First-principles data

Task: estimate the DFT-PBEsol result for AgCuTlInS4 (I-4).
Answer: Voigt–Reuss–Hill shear modulus 19.53 GPa, Young's modulus (Voigt–Reuss–Hill average) 53.31 GPa, elastic stiffness coefficient c11 81.57 GPa, elastic stiffness coefficient c12 59.17 GPa, elastic stiffness coefficient c13 57.90 GPa and elastic stiffness coefficient c33 78.35 GPa

Task: estimate the PET-OMAD-S (machine-learned potential) result for GaSiCN (P3m1).
Answer: Voigt–Reuss–Hill shear modulus 134.7 GPa, Young's modulus (Voigt–Reuss–Hill average) 329.6 GPa, elastic stiffness coefficient c11 396.0 GPa, elastic stiffness coefficient c12 119.4 GPa, elastic stiffness coefficient c13 75.23 GPa and elastic stiffness coefficient c33 458.2 GPa

Q: What does PET-OMAD-S (machine-learned potential) give for Y2SiSe (R-3m)?
A: The Voigt–Reuss–Hill shear modulus is 43.97 GPa, the Young's modulus (Voigt–Reuss–Hill average) is 108.5 GPa, the elastic stiffness coefficient c11 is 119.5 GPa, the elastic stiffness coefficient c12 is 34.92 GPa, the elastic stiffness coefficient c13 is 47.32 GPa and the elastic stiffness coefficient c33 is 112.6 GPa.

Q: What does PBEsol0 give for ZnHfO3 (R-3)?
A: The Voigt–Reuss–Hill shear modulus is 48.57 GPa, the Young's modulus (Voigt–Reuss–Hill average) is 133.8 GPa, the elastic stiffness coefficient c11 is 327.8 GPa, the elastic stiffness coefficient c12 is 178.8 GPa, the elastic stiffness coefficient c13 is 106.6 GPa and the elastic stiffness coefficient c33 is 244.2 GPa.